Simulation summary

CaAs3 [#2] | r2SCAN + spin-orbit coupling (remark: The undoped crystal's own electrons and holes change the coefficient by 10 μV/K or more up to 10¹⁹ per cm³ at 300 K, up to 10²⁰ at 600 K and up to 10²⁰ at 900 K, and the second set's often at heavier doping and lower temperature too. Those values, of which some even have their sign reversed, hang on the overlap, and on giving electrons and holes the same relaxation time. r2SCAN can close a real gap) | undoped Seebeck coefficient with scattering by density of states (300 K): -46 μV/K | undoped Seebeck coefficient with scattering by density of states (600 K): -81 μV/K | undoped Seebeck coefficient with scattering by density of states (900 K): -76 μV/K
Co(BF4)2 [#15] | r2SCAN+U+rVV10 | volume: 11 Å³/atom